| Compound | Symmetry | System | Method | Remark | Formation enthalpy [eV] |
|---|---|---|---|---|---|
| Co7Ni2AgCu2 | Cm | neutral Ag-on-Ni antisite (next to 1 Ag, 7 Co, 3 Cu and 1 Ni), 36-atom cell, from the pure elements | SevenNet-0 (machine-learned potential) | - | 0.8 |
| Ba$_2$CaPt$_7$B$_2$ | C2/m | neutral V$_{\mathrm{B}}$, 36-atom supercell, elemental reference states | rev-vdW-DF2 | doubtful: it includes the strain energy of another functional's geometry | 1.2 |
| Mg$_2$Cd$_3$Zn$_3$O$_8$ | Pm | neutral V$_{\mathrm{O}}$ (site 2 of 8), 32-atom supercell, elemental reference states | LDA | doubtful: it includes the strain energy of another functional's geometry | 3.9 |
| Ru3NiAl6 | Amm2 | neutral Al vacancy (site 2 of 6), 30-atom cell, from the pure elements | PBEsol | - | 2.3 |
| SrGeN$_2$ | I$\bar{4}$2d | neutral Ge$_{\mathrm{Sr}}$, 32-atom supercell, elemental reference states | LDA | doubtful: it includes the strain energy of another functional's geometry | 4.2 |
| Pb$_4$Sn$_3$Te$_7$ | P$\bar{1}$ | neutral O$_{\mathrm{i}}$, 28-atom supercell, elemental reference states | PBEsol | - | -0.4 |
| LuHCl | - | neutral V$_{\mathrm{Cl}}$ in a sheet, 24-atom supercell, elemental reference states | LDA | doubtful: it includes the strain energy of another functional's geometry | 4.5 |
| HfTiAl$_2$ | P4/mmm | neutral Ti$_{\mathrm{Hf}}$, 32-atom supercell, elemental reference states | HSE06 | doubtful: it includes the strain energy of another functional's geometry | -0.1 |
| MgTi$_2$Pt$_2$CuZn$_2$ | P$\bar{4}$m2 | neutral V$_{\mathrm{Pt}}$ (8-fold site), 32-atom supercell, elemental reference states | PBEsol | - | 3.4 |
| Ti$_2$Co$_3$Al$_3$ | P4mm | neutral V$_{\mathrm{Co}}$ (next to 2 Al, 6 Co and 4 Ti), 32-atom supercell, elemental reference states | r2SCAN-L | doubtful: it includes the strain energy of another functional's geometry | 1.5 |
| CuCoNiS4 | Imma | neutral Ni on the S site (next to 1 Co, 1 Cu and 2 Ni), 28-atom supercell, referenced to the pure elements | HSE06 | doubtful: it includes the strain energy of another functional's geometry | 2.0 |
| IrAl2O6 | P42/mnm | neutral O vacancy (site 2 of 2), 36-atom cell, from the pure elements | MACE-MPA-0 (machine-learned potential) | - | 2.2 |
| Mo4Ge3Si5 | P4mm | neutral Mo-on-Ge antisite (site 3 of 3), 48-atom cell, from the pure elements | PBEsol | - | 2.7 |
| Ca$_2$Pt$_3$CuAl$_4$ | P$\bar{4}$m2 | neutral V$_{\mathrm{Ca}}$, 30-atom supercell, elemental reference states | r2SCAN+SOC | doubtful: it includes the strain energy of another functional's geometry | 3.3 |
| Sc$_3$Ni$_8$Sn | Cm | neutral V$_{\mathrm{Ni}}$ (site 1 of 4), 36-atom supercell, elemental reference states | vdW-DF-C09 | doubtful: it includes the strain energy of another functional's geometry | 1.6 |
| Ba$_2$SrIn | P4mm | neutral Ba$_{\mathrm{In}}$, 32-atom supercell, elemental reference states | PBEsol | - | 1.2 |
| La$_2$IrAu$_3$Ga$_4$ | P$\bar{4}$m2 | neutral V$_{\mathrm{Au}}$ (5-fold site), 30-atom supercell, elemental reference states | PET-OMat-S (machine-learned potential) | - | 1.5 |
| BaAu$_{11}$Zn | P$\bar{1}$ | neutral N$_{\mathrm{i}}$, 26-atom supercell, elemental reference states | PET-OMAD-S (machine-learned potential) | - | 2.2 |
| BaSn2O3 | Pnna | neutral Ba vacancy, 24-atom cell, from the pure elements | HSE06 | doubtful: it includes the strain energy of another functional's geometry | 6.9 |
| Ca$_3$Sc$_2$HfAs$_6$ | C2/m | neutral V$_{\mathrm{Sc}}$, 36-atom supercell, elemental reference states | r2SCAN+rVV10 | doubtful: it includes the strain energy of another functional's geometry | 5.1 |
| NbVMo$_8$Si$_6$ | C2 | neutral Vac$_{\mathrm{Si}}$ (next to 8 Mo, 1 Nb and 1 V), 32-atom supercell, elemental reference states | PET-OMat-S (machine-learned potential) | - | 3.4 |
| LaInO$_3$ | P2$_1$/m | neutral V$_{\mathrm{O}}$ (site 1 of 3), 30-atom supercell, elemental reference states | PBEsol | - | 3.7 |
| Ti$_2$V$_2$CrC$_5$ | R3m | neutral Vac$_{\mathrm{C}}$ (next to 3 Cr and 3 Ti), 40-atom supercell, elemental reference states | PBEsol | - | -0.1 |
| YWO4 | Cmmm | neutral O vacancy (4-fold site), 24-atom cell, from the pure elements | HSE06 | doubtful: it includes the strain energy of another functional's geometry | 3.0 |